First-principles data

We ran binary-encounter-Bethe (BEB) theory on Hartree-Fock orbitals with an ωB97M-V threshold on gaseous SiFBrI (name: bromofluoroiodosilyl radical) (remark: not checked against measurements) and found that its total ionisation cross section σ_ion for 10 eV electrons is 0.162 Å², its total ionisation cross section σ_ion for 12 eV electrons is 0.780 Å², its total ionisation cross section σ_ion for 15 eV electrons is 2.72 Å², its total ionisation cross section σ_ion for 20 eV electrons is 5.67 Å², its total ionisation cross section σ_ion for 30 eV electrons is 9.38 Å² and its total ionisation cross section σ_ion for 50 eV electrons is 11.9 Å².
When the reaction MoCp2H2 → MoH(C5H5)2* + H* (MoCp2H2 = bis(cyclopentadienyl)dihydridomolybdenum) on amorphous TiO₂ with 4.1×10¹⁴ OH/cm² (1.46 nm² cell, gas at 10 Pa) is calculated with transition-state theory on rev-vdW-DF2//r²SCAN+rVV10 (remark: this method missed its lab check on sticking probabilities; one patch of a glass that a learned potential made; the product can fall back, so it assumes a further step that takes 1 s; with estimated vibrations), the log10 of the net rate per site in s⁻¹ at 150 °C, ignoring competing reactions is -16.2, the log10 of the net rate per site in s⁻¹ at 250 °C, ignoring competing reactions is -15.3, the log10 of the net rate per site in s⁻¹ at 350 °C, ignoring competing reactions is -14.9 and the log10 of the net rate per site in s⁻¹ at 450 °C, ignoring competing reactions is -14.5.
When an O atom (bonded to C and Sn; accepting an H bond from O; one of 4 alike) of intact adsorbed Sn(OMe)4 on α-cristobalite SiO2(101) with 4.9 single silanols per nm² (coverage 0.61 per nm²) is calculated with r²SCAN ΔSCF on r²SCAN+rVV10 geometries (remark: not checked against measurements), the core-level O 1s binding-energy shift (relative to O bonded to C and Sn in gaseous Sn(OMe)4) is -0.47 eV, the initial-state part of the O 1s shift (relative to O bonded to C and Sn in gaseous Sn(OMe)4) is 0.11 eV and the final-state (screening) part of the O 1s shift (relative to O bonded to C and Sn in gaseous Sn(OMe)4) is -0.58 eV.
When the gas-phase dissociative ionization e⁻ + AlMeEt → AlMe⁺ + C2H5 + 2 e⁻ is calculated with B2GP-PLYP-D3(BJ)//ωB97X-D3(BJ) (remark: not checked against measurements), the thermochemical threshold Eth(0 K) is 9.30 eV.
When Hf-substituted perovskite CaTiO₃ (1 Hf on Ti sites per 8 formula units) (stress-free, space group P1, pseudocubic axes a ≤ b ≤ c) is calculated with r²SCAN+rVV10 (remark: not checked against measurements; functionals disagree on how polar it is; the cell is polar, so this may be a frozen ferroelectric's response; includes local shifts around the defects), the P_ion (formal charges) is 7.1 μC cm⁻².
When the reaction SiBr2* → SiBr* + Br* on Mo(111) is calculated with rev-vdW-DF2 (remark: a reactant or product has no intact minimum; further bonds break past the saddle), the length of the breaking Br-Si bond in the transition state is 2.82 angstrom, the ν‡ (magnitude of the imaginary frequency, fixed slab) is 79 cm-1, the net adsorbate charge at the transition state from Bader analysis is -0.77 e and the zero-point energy correction to the forward activation energy is -0.01 eV.
We ran r²SCAN with a full core hole on an O atom (neighbours Ga at 1.89 Å (which has 4 O), In at 2.11 Å (6 O), Zn at 2.14 Å (4 O), In at 2.25 Å (6 O); 3.95 Å from the defect) at an O vacancy (charge +2; the missing O was bonded to 2 In, 1 Ga and 1 Zn; nearest metals Zn at 2.2 Å, Ga at 2.4 Å, In at 2.4 Å, In at 2.6 Å and Zn at 3.5 Å) in a-InGaZnO (In:Ga:Zn = 2:1:1) (1 eV broadening, energy scale calibrated to ZnO's measured peak) (remark: not checked against measurements; a learned potential made the glass) and found that its O K-edge absorption intensity at the top of peak 1 of 4 (as a cross section) is 1.01 Mb, its σ_abs at O K-edge peak 2 of 4 is 1.00 Mb, its O K-edge absorption cross section at the 3rd of 4 peaks is 0.82 Mb and its O K-edge XAS intensity at the top of peak 4 of 4 (as a cross section) is 0.53 Mb.
When an In atom (with a share of the trapped electrons; neighbours O at 2.15, 2.18, 2.25 and 2.29 Å; nearest metal In at 2.82 Å; 4.57 Å from the defect) at interstitial H (charge -1; as a hydroxyl; nearest metals In at 2.5 Å, In at 2.5 Å, In at 2.6 Å, Zn at 2.9 Å and Ga at 3.1 Å) in amorphous InGaZnO₄ (a-InGaZnO₄) is calculated with r²SCAN (remark: not checked against measurements; a learned potential made the glass; metals trap two of the electrons, and in HSE06 such forms are almost never as stable as charge +1; includes a lasting rearrangement of the glass; without the cell's charged background, about 0.2 eV higher per unit of positive charge; with the core hole its sign may differ), the initial-state In 1s core-level binding energy shift relative to the In average in the defect-free film is 0.31 eV and the ΔEB(In 1s, initial state) with respect to the same site in the defect-free cell is 0.39 eV.
When a vacuum-separated Hf₀.₅Zr₀.₅O₂ (101) slab containing 5 cation planes and constructed from the tetragonal structure (space group P42/nmc) (indexed on a 3.6 × 3.6 × 5.2 Å cell, Hf and Zr in alternate planes, with 3 H2O taken up on each face per 45 Å² cell) is calculated with r²SCAN+rVV10 (remark: not checked against measurements; it may have no barrier to the lower form; sensitive to the arrangement of H; only metastable), the deviation of the cation interplanar spacing d_1,2 from its bulk value (planes indexed from the higher-vacuum-level surface) is 3.1 %, the deviation of the cation interplanar spacing d_2,3 from its bulk value (planes indexed from the higher-vacuum-level surface) is 1.1 %, the deviation of the cation interplanar spacing d_3,4 from its bulk value (planes indexed from the higher-vacuum-level surface) is 1.0 % and the deviation of the cation interplanar spacing d_4,5 from its bulk value (planes indexed from the higher-vacuum-level surface) is 2.2 %.
We ran rev-vdW-DF2 on the reaction MoO2(NH)Br2* → MoO2(NH)Br* + Br* on Mo/N-terminated β-Mo2N(001) and found that its length of the breaking Mo-Br bond in the transition state is 3.24 angstrom, its ν‡ (magnitude of the imaginary frequency, fixed slab) is 38 cm-1, its net adsorbate charge at the transition state from Bader analysis is -1.84 e and its zero-point energy correction to the forward activation energy is -0.01 eV.
When a Ga atom (bonded to 4 O at 1.82 to 1.89 Å) in a-InGaZnO (In:Ga:Zn = 1:1:2) (defect-free, quenched sample 5) is calculated with r²SCAN (remark: such values missed their lab check; a learned potential made the glass), the quadrupole interaction constant C_Q of the ⁷¹Ga nucleus is 17.0 MHz and the quadrupolar asymmetry is 0.38.
When a free-standing (010) film of 2 cation layers cut from monoclinic (P21/c) HfO2 (bare) is calculated with r²SCAN+rVV10 (remark: not checked against measurements; it may have no barrier to the lower form; only metastable), the vertical distance from cation layer 1 to cation layer 2, counted from the surface and averaged over the upper and lower faces is 2.451 angstrom.